First-principles data

rhombohedral germanium monoselenide was studied in PET-MAD-S 1.6 (machine-learned potential), where its elastic stiffness constant C44 equals 34.90 GPa, its ν_VRH equals 0.217, its longitudinal sound velocity vl (polycrystalline) equals 3.354 km s⁻¹, its polycrystalline shear wave velocity equals 2.017 km s⁻¹ and its ΘD (elastic) equals 231.7 K.

zinc metasilicate (ZnSiO3) (No. 155) was studied in rigid-ion Morse (force field), where its elastic stiffness constant C44 equals 44.21 GPa.

Within PET-MAD-S 1.6 (machine-learned potential), TiZnCu2Se4 (No. 121) is found to have an elastic stiffness constant C44 of 23.95 GPa, a ν_VRH of 0.377, a longitudinal sound velocity vl (polycrystalline) of 4.177 km s⁻¹, a polycrystalline shear wave velocity of 1.859 km s⁻¹ and a ΘD (elastic) of 223.1 K.

β-LiPb (Pm-3m) was studied in PBE+D3, where its elastic stiffness constant C44 equals 17.17 GPa, its ν_VRH equals 0.319, its longitudinal sound velocity vl (polycrystalline) equals 2.645 km s⁻¹, its polycrystalline shear wave velocity equals 1.364 km s⁻¹ and its ΘD (elastic) equals 162.8 K.